First-principles data

Crystal; Space group; Functional; Remark; Result
Co3Ta; No. 166; DFT-r2SCAN; -; "maximum atomic magnetic moment μ_max 0.99 Bohr magnetons; μ0M 0.46 T; unsigned degree of spin polarisation at EF 91 %; E(lowest non-FM order) − E(FM) 14 meV per magnetic atom"
Al5Ir3Y2; No. 72; DFT-r2SCAN; -; "modulus of rigidity 60 GPa; elastic modulus (E) 158 GPa"
Co15Ga2Y2(0001); No. 166; DFT-r2SCAN; -; specific surface energy 1.97 J m-2
ordered EuIn1.5Al0.5(0001); No. 156; RPBE; on the Eu side of (0001), next to Al, Eu and In; E_ads(dissociated N2, adjacent fragments, RPBE) 1.14 eV